Computed values

Compound  Symmetry  System  Functional  Remark  Energy barrier [eV]  Energy barrier of the reverse jump [eV]
nickel silicide (Ni₂Si)  #62  jump of one host Ni atom into a neighboring Ni vacancy, 2.56 Å hop, Δr = (-0.13, 0, -0.35) in fractional coordinates, Ni 4c site (NN Si, 2.32 Å) → Ni 4c site (NN Si, 2.29 Å)  RPBE  not checked against measurements  0.97  0.96